SiCl3CH3(a) → SiCl2CH3(a) + Cl(a) on CoSi(100)-Co/Si by rev-vdW-DF2 (remark: DFT didn't follow the whole path) -> Si-Cl distance in the transition state (breaking bond) 2.19 Å, magnitude of the transition state's imaginary frequency (rigid slab) 76 cm-1, net Bader charge on the adsorbate in the transition state -0.16 e, zero-point correction to the forward barrier -0.03 eV
wurtzite AlN in P63mc, interstitial Mn, in the lowest form on its migration path by hybrid DFT (HSE06) (remark: the supercell may bias an open shell's anisotropy; not checked against measurements) -> lowest principal value of the elastic dipole (positive if it expands the crystal) (charge +2, Fermi level at the valence band top) 10.2 eV, middle principal value of the elastic dipole (positive if it expands the crystal) (charge +2, Fermi level at the valence band top) 12.0 eV, highest principal value of the elastic dipole (positive if it expands the crystal) (charge +2, Fermi level at the valence band top) 29.8 eV
amorphous Si3N4 (NH2: 4.3 nm⁻², NH: 4.3 nm⁻²), C atom (bonded to 3 H and Al; one of 3 alike) of intact adsorbed AlMe3, surface concentration Γ = 0.86 nm⁻² by HSE06 ΔSCF on r2SCAN+rVV10 geometries (remark: not checked against measurements; one small patch, and a learned potential made the glass; the surface is metastable, as it has a lower form) -> core-level C 1s binding-energy shift (relative to C bonded to 3 H and Al in gaseous AlMe3) -2.46 eV
vapor-phase MoCl5(NCO) splitting into neutral MoCl5 and NCO fragments by ωB97M-V//ωB97X-D3(BJ) (remark: not checked against measurements; far from the other functionals) -> bond dissociation energy at 0 K 1.26 eV
baddeleyite-type HfO2, C atom occupying an O lattice site (C_O), O site, CN = 3 (Hf), d_avg = 2.08 Å, M = 0 μB (q = +4), 1 μB (q = +3), metastable at q = +3 by HISS (remark: it has rearranged away from the named sites; such values missed their lab check) -> relaxation energy (charge +4, from the geometry of charge +3) 1.62 eV, Huang Rhys factor (charge +4, from the geometry of charge +3) 37, effective phonon energy (charge +4, along the +4/+3 configuration coordinate) 40 meV, relaxation energy (charge +3, from the geometry of charge +4) 1.34 eV, Huang Rhys factor (charge +3, from the geometry of charge +4) 31, effective phonon energy (charge +3, along the +4/+3 configuration coordinate) 39 meV
MoO2F2* + Zn* -> MoO2F* + ZnF* on Mo (110) by harmonic transition-state theory on optB88-vdW//rev-vdW-DF2 (remark: the same calculation in rev-vdW-DF2 missed its lab check on barriers; the saddle is only one stage's, and another may be higher; a lower path, on which other bonds change too, may exist; the barrier may be too low, as DFT didn't follow the whole path; DFT didn't follow the whole path) -> log10 of the forward rate constant in s⁻¹ (200 °C, per site at unit coverages) 4.2, log10 of the forward rate constant in s⁻¹ (300 °C, per site at unit coverages) 5.9, log10 of the forward rate constant in s⁻¹ (400 °C, per site at unit coverages) 7.1, log10 of the backward rate constant in s⁻¹ (300 °C, per site at unit coverages) 5.3
an adatom of F on free-standing monolayer 1T-PtSe2 by r2SCAN+rVV10 (remark: not checked against measurements) -> binding energy of the free neutral atom to the sheet (positive if bound) 2.09 eV
amorphous In-Ga-Zn-O (In:Ga:Zn = 1:2:1), In atom (neighbours O at 2.09, 2.11, 2.18, 2.21 and 2.23 Å; nearest metal Ga at 2.88 Å; 2.44 Å from the defect) at an O vacancy (charge +1; the missing O was bonded to 3 In and 1 Ga; nearest metals In at 2.4 Å, In at 2.4 Å, In at 2.6 Å, Ga at 2.9 Å and Zn at 3.1 Å) by DFT (r2SCAN) (remark: a learned potential made the glass; it may ionize in a larger cell; this form is never the stable one in HSE06) -> net s spin on the atom (in its PAW sphere) 0.019 electrons, net p spin on the atom (in its PAW sphere) 0.006 electrons, net d spin on the atom (in its PAW sphere) 0.002 electrons
W(CO)3(ads) → W(CO)2(ads) + CO(ads) on Si-terminated t-WSi2(112) by r2SCAN+rVV10//rev-vdW-DF2 (remark: the same calculation in rev-vdW-DF2 missed its lab check) -> activation barrier from the adsorbed reactant 0.83 eV
gas-phase reaction Al(CH3CH(CH2)CH3)2(N(CH3)2) → AlH(CH3CH(CH2)CH3)(N(CH3)2) + CH3C(CH2)CH3 by r2SCAN+rVV10//PBE0-D3(BJ) (remark: the same calculation in ωB97M-V missed its lab check on main-group barriers) -> activation enthalpy at 298 K (one step) 114.6 kJ/mol
the reaction ScI3* + H* → ScI2* + HI* on Sc/Si-terminated ScSi(010) (axes c < a < b) by rev-vdW-DF2 (remark: this method missed its lab check; close to its periodic image, so may depend on the cell's size; no saddle, and the path may rise further; the top lies below the separated reactants or products) -> energy of the proposed path's top above the separately adsorbed reactants 2.76 eV
gas-phase reaction Hf(CH3O)3Cp + B(OH)(OSiH3)2 → Hf(OB(OSiH3)2)(CH3O)3 + CpH, second reactant: a molecular model of boron's hydroxyl; surface modeled: silica by ωB97X-D3(BJ) -> Hf-O distance (new bond in the first product) 1.97 Å, Hf-O Mayer bond order (new bond in the first product) 0.84, Hirshfeld charge on the Hf in the first product 0.90 e, H-C distance (new bond in the second product) 1.11 Å, H-C Mayer bond order (new bond in the second product) 0.92
CH3-terminated amorphous SiO2 (4.1 Si-CH3 nm⁻²), surface Si atom (bonded to 2 O and C, and to F of the adsorbate; 0.4 Å below the adsorbate-free surface's top heavy atom) beside reacted XeF2 (split into Xe (with no bond to the surface), CH3F (with CH3 from the slab, with no bond to the surface) and F (on Si)), surface concentration Γ = 0.69 nm⁻² by PBEsol ΔSCF on r2SCAN+rVV10 geometries (remark: its lab check passed, but had no case like this; one small patch, and a learned potential made the glass; other products may be lower) -> core-level Si 2p3/2 binding energy (from the vacuum level of the adsorbate-free surface, calibrated to one measured line) 107.62 eV, core-level Si 2p3/2 binding-energy shift (relative to the substrate's own line) -0.21 eV
gaseous SnFCl⁻, doublet, anion of: chlorofluorotin by ωB97X-D3(BJ) -> Hirshfeld charge on the Sn atom -0.15 e, Hirshfeld charge on the F atom -0.41 e, Hirshfeld charge on the Cl atom -0.44 e, Hirshfeld spin population on the Sn atom 0.91, Hirshfeld spin population on the F atom 0.04, Hirshfeld spin population on the Cl atom 0.05
gas-phase dissociation tBuOH → CH3C(CH2)(CH3)OH + H, parent molecule: tert-butanol by r2SCAN-D4//ωB97X-D3(BJ) (remark: not checked against measurements) -> bond dissociation energy at 0 K 4.12 eV
a-InZnO (In:Zn = 1:3), O atom (bonded to 2 In and 2 Zn at 1.98 to 2.17 Å), defect-free quenched configuration #4 by r2SCAN with semicore states (remark: such values missed their lab check; a learned potential made the glass) -> quadrupole coupling C_Q of ¹⁷O -1.13 MHz
isolated neutral Cu–Ga atom pair, lowest state found, referenced to the free atoms by scalar-relativistic PBE0 (remark: not checked against measurements) -> interaction energy (2 Å apart) -1.405 eV
NH-terminated TiN(111) (a full NH monolayer on the sites of the next N layer), reaction N-H* + MoO2Cl2 → N-MoO2Cl* + HCl, lateral cell area: 0.93 nm² by r2SCAN+rVV10 (remark: not checked against measurements) -> reaction energy (from the separated reactants to the adsorbed products) -1.23 eV, reaction energy (from the separated reactants to the separated products) -0.97 eV, desorption energy of the gaseous product 0.25 eV
appearance of H⁺ from gaseous HN3 under electron impact (co-products: NNN + 2 e⁻), parent molecule: hydrazoic acid by PBE0-D3(BJ)//ωB97X-D3(BJ) -> thermochemical threshold energy at 0 K 17.33 eV
monolayer puckered GeSe (free-standing) containing Sb_Ge by rev-vdW-DF2 (remark: a lower bound, as the guest's own compounds aren't counted; not checked against measurements) -> formation energy when neutral (Ge-rich, with Sb from solid Sb) 0.95 eV, formation energy when neutral (Se-rich, with Sb from solid Sb) 0.66 eV
gaseous NiI, name: nickel monoiodide by binary-encounter-Bethe (BEB) theory on Hartree-Fock orbitals with an ωB97M-V threshold (remark: not checked against measurements; its ionization threshold is unsure; Hartree-Fock's electronic state may differ from DFT's) -> total electron-impact ionization cross section at 70 eV 8.49 Å², total electron-impact ionization cross section at 100 eV 7.87 Å², total electron-impact ionization cross section at 200 eV 6.02 Å², total electron-impact ionization cross section at 500 eV 3.59 Å², total electron-impact ionization cross section at 1000 eV 2.23 Å²
Hf in place of one Ta atom in the top plane of the Ta(110) surface by r2SCAN+rVV10 on rescaled rev-vdW-DF2 geometries (remark: the same calculation in rev-vdW-DF2 missed its lab check on pure metals) -> substitution energy (Hf taken from solid Hf, Ta returned to solid Ta) -0.24 eV, segregation energy (from the like site 4.6 Å deep, negative if this site is favored) -0.65 eV
a-InGaO (In:Ga = 1:1), In atom (bonded to 5 O at 2.06 to 2.19 Å), defect-free quenched configuration #4 by LAK on r2SCAN geometries (remark: such values missed their lab check, which had only other elements; a learned potential made the glass) -> quadrupole coupling C_Q of ¹¹⁵In 258 MHz
A15 Ta3Sb, structure optimized with r2SCAN by r2SCAN + spin-orbit coupling -> mean Fermi velocity 3.16 ×10⁵ m/s